According to optPBE-vdW, the (001) surface of TiWSi4 (C2/m) (14.1 Å film) has a density of states within about 0.2 eV of the Fermi level of 0.511 states/eV per atom.
According to HSE06, ordered Sc2LiAl0.5Ga1.5 (Amm2) has a calculated band gap of 0.00 eV.
According to r2SCAN, TiTaCo4Ni2 (Pmm2) (remark: doubtful) has a magnetic moment of 0.34 μB/atom.
According to MS-PBEl, infinite-layer CuCaO2 has a density of states within about 0.4 eV of the Fermi level of 0.168 states/eV per atom.
At the r2SCAN level, an antimony substitutional on sulfur (2-fold site) in a sheet of ditin trisulfide (Sn2S3) (substituted fraction x = 1/18) shows a calculated widest gap near the Fermi level of 0.447 eV and a calculated gap between filled and empty levels of 0.000 eV.
According to HSE06, the (111) surface plane of cadmium(II) oxide (CdO) (Pm-3n) (7.2 Å thin film) has a mean distance to the nearest neighbour of 2.111 Å, a distance between the film's outermost nuclei of 5.399 Å and a shortest distance between two atoms of 2.059 Å.
According to PBEsol, a platinum substitutional on iridium (site 1 of 2) in Ir2Si (Pnma) (substituted fraction x = 1/16) has a substitution energy of -0.01 eV.
At the r²SCAN+rVV10 level, a silver substitutional on zinc (site 2 of 5) in Zn7NiCa2 (C222) (substituted fraction x = 1/21) (remark: doubtful) shows a density of states within about 0.4 eV of the Fermi level of 0.436 states/eV per atom.